I-covered W(110) at a coverage of 3.5 I atoms/nm², starting from the clean surface, periodic surface cell, 0.85 nm² in area
functional: r2SCAN+rVV10
mean Bader charge of added I bonded to 3 W: -0.43 e
mean I-W bond length for added I bonded to 3 W: 2.864 Å

hydroxylated m-ZrO2(001) [7.5 bridging OH nm⁻², 0.9 OH nm⁻² → Cl], periodic surface cell, 1.07 nm² in area
functional: r2SCAN+rVV10
mean Bader charge of added Cl bonded to 2 Zr: -0.70 e
mean Cl-Zr bond length for added Cl bonded to 2 Zr: 2.664 Å

initially bare GaAs(110), after adsorbing 8.9 HCl per nm², 1.35 nm² cell
functional: r2SCAN+rVV10
remark: a rebuilt layer, which a real surface needn't reach
mean Bader charge of added H bonded to 1 As: -0.16 e
mean H-As bond length for added H bonded to 1 As: 1.498 Å

Ge(110), with one H on each top Ge atom, after adsorbing 8.8 O per nm², 1.36 nm² cell
functional: r2SCAN+rVV10
mean Bader charge of added O bonded to 1 Ge and 1 H: -1.24 e
⟨d_O–Ge⟩ for added O with 1 Ge and 1 H neighbors: 1.802 Å
mean oxygen–hydrogen bond length for newly added oxygen bonded to 1 germanium and 1 hydrogen: 0.987 Å

initially bare Ru(10-10), after adsorbing 8.7 N per nm², 0.92 nm² cell
functional: r2SCAN+rVV10
remark: r2SCAN+rVV10's magnetism here may be an artefact
mean Bader charge of added N bonded to 3 Ru: -0.87 e
mean N-Ru bond length for added N bonded to 3 Ru: 1.922 Å

O-covered ZrN(100) at a coverage of 1.2 O atoms/nm², starting from the clean surface, periodic surface cell, 0.84 nm² in area
functional: r2SCAN+rVV10
remark: a rebuilt layer, which a real surface needn't reach
mean Bader charge of added O bonded to 1 Zr: -1.13 e
mean O-Zr bond length for added O bonded to 1 Zr: 1.781 Å

initially bare Ir(100), after adsorbing 27.2 F per nm², 1.18 nm² cell
functional: r2SCAN+rVV10
remark: a rebuilt layer, which a real surface needn't reach
mean Bader charge of added F bonded to 2 Ir: -0.56 e
mean F-Ir bond length for added F bonded to 2 Ir: 2.047 Å

Cl-covered Au(111) at a coverage of 20.6 Cl atoms/nm², starting from the clean surface, periodic surface cell, 0.87 nm² in area
functional: r2SCAN+rVV10
remark: a lower structure may exist; a rebuilt layer, which a real surface needn't reach
mean net Bader charge on added Cl coordinated to 2 Au and lying more than 0.6 Å below at least one of them: -0.34 e
avg. Cl-Au bond length (added Cl bonded to 2 Au, ≥1 of them over 0.6 Å above it): 2.459 Å